Simulation summary

Task: estimate the r2SCAN+rVV10 result for ordered BaTe0.5Se0.375S0.125 [R-3m].
Answer: average net Bader charge per Ba atom 1.43 e, average net Bader charge per Te atom -1.40 e, average net Bader charge per Se atom -1.45 e and average net Bader charge per S atom -1.49 e